Simulation summary

Calculations on gaseous CrO2 (name: chromium dioxide) with PBE0-D3(BJ)//ωB97X-D3(BJ) yield an adiabatic electron affinity EA_ad of 2.51 eV.

With CCSD(T)//ωB97X-D3(BJ), we obtain for gaseous Co(CO)(NO)(NCMe) (name: (acetonitrile)(carbonyl)(nitrosyl)cobalt) (remark: not checked against measurements; the ion may have a lower form) an adiabatic electron affinity (rearranged anion) of 0.97 eV.

Calculations on gaseous Zr(O)H2 (name: dihydridooxozirconium) with CCSD(T)//ωB97X-D3(BJ) yield an adiabatic electron affinity EA_ad of 1.39 eV.

Calculations on gaseous VCl2(NEt2) (name: dichloro(diethylamido)vanadium) with ωB97M-V//ωB97X-D3(BJ) (remark: not checked against measurements; a structure keeps a stray imaginary mode) yield an adiabatic electron affinity EA_ad of 1.85 eV.

Calculations on gaseous PH2(hmds) (name: (bis(trimethylsilyl)amino)phosphine) with B2GP-PLYP-D3(BJ)//ωB97X-D3(BJ) (remark: not checked against measurements; the ion is at best metastable) yield an adiabatic electron affinity (AEA) with the anion as a loose complex of fragments of -0.39 eV and an anion VDE (anion is a weakly bound complex of fragments) of 2.11 eV.

Calculations on gaseous Hf(O)H (name: hydridooxohafnium) with PBE0-D3(BJ)//ωB97X-D3(BJ) yield an adiabatic electron affinity EA_ad of 1.33 eV.

Calculations on gaseous AsMe2(OtBu) (name: (tert-butoxy)dimethylarsine) with CCSD(T)//ωB97X-D3(BJ) (remark: not checked against measurements; the ion is at best metastable) yield an adiabatic electron affinity EA_ad of -0.63 eV and a VDE (anion) of 1.06 eV.

With ωB97M-V//ωB97X-D3(BJ), we obtain for gaseous Sn(OH)(iPr-amd) (name: (N,N'-diisopropylacetamidinato)(hydroxo)tin) (remark: not checked against measurements; the ion is at best metastable; a dipole-bound anion wouldn't show in this basis) an adiabatic electron affinity EA_ad of -0.05 eV.

Calculations on gaseous Pt(MeCp)HMe (name: hydrido(methyl)(methylcyclopentadienyl)platinum) with ωB97M-V//ωB97X-D3(BJ) (remark: not checked against measurements) yield an adiabatic electron affinity EA_ad of 1.56 eV.

Calculations on gaseous W(CO)2 (name: dicarbonyltungsten) with r2SCAN-D4//ωB97X-D3(BJ) yield an adiabatic electron affinity EA_ad of 1.65 eV.

Calculations on gaseous Cu(nacnac)(CNMe) (name: (N,N'-dimethyl-2,4-pentanediiminato)(methyl isocyanide)copper) with ωB97M-V//ωB97X-D3(BJ) (remark: not checked against measurements; the ion is at best metastable; a dipole-bound anion wouldn't show in this basis) yield an adiabatic electron affinity EA_ad of -0.16 eV.

With ωB97M-V//ωB97X-D3(BJ), we obtain for gaseous YCl(NMe2) (name: chloro(dimethylamido)yttrium) (remark: not checked against measurements) an adiabatic electron affinity EA_ad of 1.08 eV.

With ωB97M-V//ωB97X-D3(BJ), we obtain for gaseous VCl2(OtBu) (name: (tert-butoxo)dichlorovanadium) (remark: not checked against measurements) an adiabatic electron affinity EA_ad of 2.13 eV.

Calculations on gaseous P(OH)(OiPr) (name: hydroxo(isopropoxo)phosphorus) with ωB97M-V//ωB97X-D3(BJ) (remark: not checked against measurements; a ground state's spin is unsure) yield an adiabatic electron affinity (AEA) with the anion as a loose complex of fragments of 0.51 eV.

Calculations on gaseous Mg(EtCp)(NH2) (name: amido(ethylcyclopentadienyl)magnesium) with r2SCAN-D4//ωB97X-D3(BJ) (remark: not checked against measurements; the ion is at best metastable) yield an adiabatic electron affinity EA_ad of 0.08 eV and a VDE (anion) of 0.65 eV.

With CCSD(T)//ωB97X-D3(BJ), we obtain for gaseous BMe2(SiMe3) (name: dimethyl(trimethylsilyl)borane) (remark: not checked against measurements; more diffuse functions might bind the anion more; the ion is at best metastable) an adiabatic electron affinity EA_ad of -0.02 eV and a VDE (anion) of 0.27 eV.

With CCSD(T)//ωB97X-D3(BJ), we obtain for gaseous Ta(O)H (name: hydridooxotantalum) (remark: not checked against measurements; a ground state's spin is unsure; spin-contaminated; lacks much of the ion's spin-orbit lowering) an adiabatic electron affinity EA_ad of 1.49 eV.

With CCSD(T)//ωB97X-D3(BJ), we obtain for gaseous Ni(O2CH) (name: (formato)nickel) (remark: not checked against measurements; a ground state's spin is unsure; this method's vertical and adiabatic electronic energies are in an impossible order, so at least one is poor) an adiabatic electron affinity EA_ad of 0.60 eV.

With PBE0-D3(BJ)//ωB97X-D3(BJ), we obtain for gaseous Mo(CO)2 (name: dicarbonylmolybdenum) (remark: a ground state's spin is unsure) an adiabatic electron affinity EA_ad of 1.27 eV.

With PBE0-D3(BJ)//ωB97X-D3(BJ), we obtain for gaseous RhO3 (name: rhodium trioxide) (remark: the double hybrid and the other functionals disagree) an adiabatic electron affinity EA_ad of 3.71 eV.

Calculations on gaseous CrCp(CO) (name: carbonyl(cyclopentadienyl)chromium) with ωB97M-V//ωB97X-D3(BJ) (remark: not checked against measurements; spin-contaminated; a structure keeps a stray imaginary mode) yield an adiabatic electron affinity EA_ad of 0.27 eV.

With PBE0-D3(BJ)//ωB97X-D3(BJ), we obtain for gaseous SiF3(hmds) (name: (bis(trimethylsilyl)amino)trifluorosilane) (remark: not checked against measurements; the ion is at best metastable; a dipole-bound anion wouldn't show in this basis) an adiabatic electron affinity EA_ad of -0.70 eV.

Calculations on gaseous Mo(CO)5 (name: pentacarbonylmolybdenum) with r2SCAN-D4//ωB97X-D3(BJ) yield an adiabatic electron affinity EA_ad of 2.14 eV.

With CCSD(T)//ωB97X-D3(BJ), we obtain for gaseous FeH2 (name: iron dihydride) an adiabatic electron affinity EA_ad of 0.87 eV.

With r2SCAN-D4//ωB97X-D3(BJ), we obtain for gaseous TaOF (name: fluorooxotantalum) (remark: not checked against measurements; lacks much of the ion's spin-orbit lowering) an adiabatic electron affinity EA_ad of 1.56 eV.

Calculations on gaseous TiF4(CO) (name: carbonyltetrafluorotitanium) with ωB97M-V//ωB97X-D3(BJ) (remark: not checked against measurements) yield an adiabatic electron affinity (AEA) with the anion as a loose complex of fragments of 1.75 eV and an anion VDE (anion is a weakly bound complex of fragments) of 2.86 eV.